- BaMgAuGa2 [Imm2]: DFT-PBEsol Debye temperature from elastic wave velocities 228.5 K
- monoclinic Sn3Ge4 [#12]: PET-MAD-S 1.6 (machine-learned potential) Debye temperature from elastic wave velocities 236.9 K
- trigonal CaSr2O3 [#164]: DFT-PBEsol Debye temperature from elastic wave velocities 487.4 K
- IrCo2Al [P4/mmm]: DFT-PBEsol Debye temperature from elastic wave velocities 498.6 K
- Ta6Ir5Ru3Al2 [I4mm]: PET-OMat-S (machine-learned potential) Debye temperature from elastic wave velocities 316.5 K
- tetragonal AuPtZrHf [#99]: DFT-PBEsol Debye temperature from elastic wave velocities 266.0 K
- monoclinic Ca8Sr4Ba [#12]: DFT (r2SCAN) Debye temperature from elastic wave velocities 163.2 K
- tetragonal Ag2CaSr [#123]: DFT-PBEsol Debye temperature from elastic wave velocities 204.1 K
- Sn2SSe2Te [Imm2]: DFT (r2SCAN) Debye temperature from elastic wave velocities 209.5 K
- cubic CoRuMnSi [#216]: DFT-PBEsol Debye temperature from elastic wave velocities 522.1 K
- Zr6C3N2 [C2/m]: DFT-PBEsol Debye temperature from elastic wave velocities 641.4 K
- orthorhombic CuCo3 [#59]: EAM (force field) Debye temperature from elastic wave velocities 404.2 K
- CdBe2HgTe4 [I-42m]: DFT (r2SCAN) Debye temperature from elastic wave velocities 210.2 K
- monoclinic Ag2Ca3Ba2 [#12]: rev-vdW-DF2 (remark: doubtful: it relaxed to a cell whose proportions differ from the given one's by over 8%) Debye temperature from elastic wave velocities 147.8 K
- orthorhombic Pt2IrRh [#22]: MACE-MPA-0 (machine-learned potential) Debye temperature from elastic wave velocities 337.4 K
- cubic SnInNi [#216]: SevenNet-l3i5 (machine-learned potential) Debye temperature from elastic wave velocities 211.2 K